Crystal  Symmetry  Theory  Result
GaAuSc  P-62m  r2SCAN  number of 3d electrons per scandium atom in filled states 1.8; centroid of the occupied Sc 3d PDOS (E_F = 0) -2.43 eV; number of 5d electrons per gold atom in filled states 9.5; centroid of the occupied Au 5d PDOS (E_F = 0) -5.68 eV; number of 4s electrons per gallium atom in filled states 1.3; centroid of the occupied Ga 4s PDOS (E_F = 0) -6.86 eV
GaZnTiSc  F-43m  r2SCAN  number of 4s electrons per gallium atom in filled states 1.3; centroid of the occupied Ga 4s PDOS (E_F = 0) -6.98 eV; number of 4p electrons per gallium atom in filled states 2.9; centroid of the occupied Ga 4p PDOS (E_F = 0) -2.75 eV
InPt9Sb2  P4/mmm  r2SCAN  number of 5s electrons per antimony atom in filled states 1.7; centroid of the occupied Sb 5s PDOS (E_F = 0) -10.73 eV; number of 5p electrons per antimony atom in filled states 3.0; centroid of the occupied Sb 5p PDOS (E_F = 0) -6.28 eV
Ga2K2Sb2O7  P-3m1  r2SCAN  number of 3p electrons per potassium atom in filled states 6.0; potassium 3p band centre (filled states only, valence band top at zero) -11.75 eV; number of 4s electrons per gallium atom in filled states 0.5; gallium 4s band centre (filled states only, valence band top at zero) -5.53 eV; number of 4p electrons per gallium atom in filled states 0.8; gallium 4p band centre (filled states only, valence band top at zero) -3.15 eV